Calculated properties

- tetragonal Pt8NiAu (space group P4/m, No. 83): EAM (force field) bulk modulus B 271 GPa